{"formula": "dissociation of adsorbed MoI4 into adsorbed MoI3 and I on H-precovered Mo(110) (10.7 H atoms per nm²)", "case": "cell cross-section 1.12 nm^2", "xc": "harmonic transition-state theory on r2SCAN+rVV10//rev-vdW-DF2", "remark": "the same calculation in rev-vdW-DF2 missed its lab check on clean surfaces' barriers; the barrier may be too high, as the path starts above the reactants' lowest state; any barrier to entering the layer is left out; may be too fast, as any rise to the separated fragments isn't counted", "log10 of the unblocked reaction probability per gas-surface encounter at 300 °C (no blocking by the layer)": 0.0}
{"formula": "HCOOH(ads) → COOH(ads) + H(ads) on Ru(0001) with 2.9 nm⁻² of preadsorbed trimethylenemethane", "case": "1.02 nm² cell, tmm: trimethylenemethane", "xc": "harmonic transition-state theory on r2SCAN+rVV10//rev-vdW-DF2", "remark": "the same calculation in rev-vdW-DF2 missed its lab check on clean surfaces' barriers; the barrier may be far too high, as the top wasn't joined to the reactant; any barrier to entering the layer is left out; no saddle, as the path falls straight to the products", "log10 of the unblocked reaction probability per gas-surface encounter at 300 °C (no blocking by the layer)": -1.8}